First-principles data

## 3R-MoS2 (R3m)
non-SCC DFTB+LJ (tight binding) results
electron effective mass m*: 0.90 m_e
experiment: MoS2 (P63/mmc): electron mass 0.85 m_e (approximate, electron-doped surface layer, density of order 1e13 cm-2, ARPES)

## tetragonal Pt₂Si, under uniaxial strain of +3.6% in the [100] direction, other dimensions fixed
GGA-PBE results
electronic density of states near the Fermi level (within about 0.2 eV): 0.289 states/eV per atom
average electron speed at the Fermi level: 9.227 10⁵ m/s

## HfMoO5 (Pmn21)
GGA-PBE results
remark: doubtful
mh* (harmonic average over directions): 4.746 m_e

## CoFe (C2/m), +4.5% uniaxial strain along [010]
GGA-PBE results
calculated VBM–CBM gap: 0.00 eV
experiment: unstrained CoFe (phase not stated): band gap 0 eV (metallic, no gap)

## tetragonal ClFe₂P (P4mm, #99)
DFT-LDA results
remark: doubtful
electronic density of states near the Fermi level (within about 0.4 eV): 0.724 states/eV per atom

## tetragonal FeMnPt₂ (I4̄m2, #119)
RPBE results
magnetic moment: 0.13 μB per atom

## trigonal CuHgO₂ (P3m1, #156)
GGA-PBE results
calculated VBM–CBM gap: 0.00 eV

## monoclinic HfO₆Zr₂ (C2, #5)
GGA-PBE results
electron effective mass m*: 0.64 m_e

## monoclinic HgTe₆Zn₅ (Cm, #8), biaxial ε∥ = -3%, (100) plane
Stillinger-Weber (force field) results
cell volume per atom: 28.2 Å^3/atom

## tetragonal AgAlCoCu (I4̄m2, #119), biaxial ε∥ = +1%, (001) plane
GGA-PBEsol results
out-of-plane strain normal to (001): -1.518 %

## Sc3In2N5 (R-3m), -0.75% biaxial strain in the (0001) plane
GGA-PBE results
remark: without LO-TO splitting
highest Γ-point phonon frequency: 614 cm-1

## tetragonal Ba₂O₆TiZr (P4/mmm, #123), biaxial ε∥ = +1%, (100) plane
PET-OMat-S+D3(BJ) (machine-learned potential) results
strain energy: 2.811 meV/atom
direction-averaged in-plane stress σip (positive for tension): 3.181 GPa